Calculated properties

DFT-PBEsol run on diffusion of the pair of substitutional W and a vacancy on Si sites along the (211) twin boundary in C11b MoSi2 (remark: not checked against measurements; may be too low, as the bulk's cell is small) finished: energy change on moving the defect from bulk MoSi₂ to the boundary (negative if energetically favourable) = -2.60 eV
RPBE run on diffusion of the interstitial H along the coincidence interface of tetragonal MoSi2(110) with N-terminated TiN(111), matched at 4:9 surface cells, rotated by 0.1°, TiN strained by 0.9% and 0.6% (remark: the same calculation in r2SCAN missed its lab check; an idealized interface) finished: energy change on moving the defect from bulk MoSi₂ to the boundary (negative if energetically favourable) = -1.29 eV
r2SCAN+rVV10 run on diffusion of the interstitial H along the coincidence interface of tetragonal MoSi2(110) with two sheets of graphene, 4:13 interface supercell, layers twisted by 13.9°, graphene lattice strained 2.1% and 1.8% (remark: the same calculation in r2SCAN missed its lab check; an idealized interface) finished: energy change on moving the defect from bulk MoSi₂ to the boundary (negative if energetically favourable) = -1.23 eV